[r2SCAN] MgGa₂SnN₄ (Pc): shear modulus = 86 GPa, Young's modulus = 220 GPa
[r2SCAN+DMFT at 600 K with a fixed double counting] Sr₅Ti₅O₁₃ (P4/m), double counting: fixed, bands: r2scan, kelvin: 600 (remark: with mostly assumed scattering): paramagnet's electronic thermal conductivity at 600 K by DMFT = 4.2 W/(m K)
[HSE06] K2MnBr5 (Cmcm): theoretical least direct gap = 1.59 eV, theoretical band gap with spin-orbit coupling = 1.55 eV
[HSE06 with spin-orbit coupling where it matters, at 300 K] tetragonal ZrOS (P4/nmm): density-of-states mass of the holes in HSE06 = 0.61 mₑ
[G0W0 with spin-orbit coupling] CdSn₃Ta₂O₉ (Cm): theoretical band gap = 3.70 eV
[r2SCAN, for the best-conducting or the mean polarisation] LaMg₂Ni₉ (R-3m): energy of the lowest plasmon for the best-conducting or the mean polarisation = 11.54 eV
[r2SCAN] CeAu2Al2 (P4/nmm): bulk modulus = 101 GPa
[r2SCAN] LaCoSiN (P4/nmm): formation energy = -0.56 eV/atom
[HSE06] LaYO₂(O₂) (P2₁/m): volume = 14.1 Å³/atom
[r2SCAN] Li₄Ca₂MgSi₂N₆ (C2/m): bulk modulus = 109 GPa
[r2SCAN, with independent particles] MnPd₂Ag (I4/mmm): film's extinction coefficient k at 193 nm = 1.45, film's refractive index n at 193 nm = 1.02, thickness for an optical density of 3 at 193 nm = 78 nm
[r2SCAN] Zr₆NiBi₂ (P-62m): volume = 22.2 Å³/atom